At the r2SCAN meta-GGA level, NaSrP3O9 (P-1, no. 2) shows an ε_inf of 2.45, a lattice contribution to the static dielectric constant of 3.39, a n of 1.57, a birefringence of 0.029, a normal-incidence reflectivity from ε∞ of 0.049 and an optical polarizability of 14.4 Å³ per formula unit.